Y₂MnGe₄O₁₂ (space group Cmme) by r2SCAN+U → E_form -2.53 eV atom⁻¹
ZrIrCu₂ (space group I4/mmm) by r2SCAN → E_form -0.43 eV atom⁻¹
Y6IrSe5 (space group C2/m) by r2SCAN → E_form -1.89 eV atom⁻¹
Ca₆Si₃O₁₁(OH)₂ (space group P1̄) by r2SCAN → E_form -3.05 eV atom⁻¹
Sc₄AgAu₃ (space group R3̄m) by r2SCAN → E_form -0.72 eV atom⁻¹
Sr₃TiGe₂O₉ (space group P3̄m1) by r2SCAN → E_form -2.80 eV atom⁻¹
Ag2BiV3S6 (space group P-62m) by r2SCAN → E_form -0.80 eV atom⁻¹
Pb4Te3I2 (space group C2/m) by r2SCAN+rVV10 → E_form -0.55 eV atom⁻¹
CsLiTcBr₆ (space group P312) by r2SCAN+rVV10 → E_form -1.16 eV atom⁻¹
PdAg₅Zn₆ (space group Immm) by r2SCAN → E_form -0.13 eV atom⁻¹
Rb2K2ZnP2 (space group R-3m) by r2SCAN+rVV10 → E_form -0.50 eV atom⁻¹
CoRuP₂ (space group P2₁/m) by r2SCAN → E_form -0.56 eV atom⁻¹
Ag3SBr (space group Cmcm) by r2SCAN → E_form -0.23 eV atom⁻¹
TlCoAsCl₆ (space group P312) by r2SCAN+U+rVV10 → E_form -0.91 eV atom⁻¹
Cr2GaC (space group R-3m) by r2SCAN → E_form -0.08 eV atom⁻¹
Ag₂SeS (space group Cm) by r2SCAN → E_form -0.05 eV atom⁻¹
In₂Sn₃F₈ (space group C2/c) by r2SCAN+rVV10 → E_form -2.20 eV atom⁻¹
C₅H₈O₄ (space group C2/c) by r2SCAN+rVV10 → E_form -0.64 eV atom⁻¹
Cs₃Eu₄Cl₁₂ (space group Im3̄) by r2SCAN+rVV10 → E_form -2.64 eV atom⁻¹
Y₅CTe₅ (space group C2/m) by r2SCAN+rVV10 → E_form -1.41 eV atom⁻¹
BaGaBi₂ (space group C2/c) by r2SCAN+rVV10 → E_form -0.59 eV atom⁻¹
ScTiNiCu (space group F-43m) by r2SCAN → E_form -0.23 eV atom⁻¹
Sr₂Pd₄GaSi₃ (space group P4̄m2) by r2SCAN → E_form -0.75 eV atom⁻¹
KNa₅Se₃ (space group Cmcm) by r2SCAN+rVV10 → E_form -1.22 eV atom⁻¹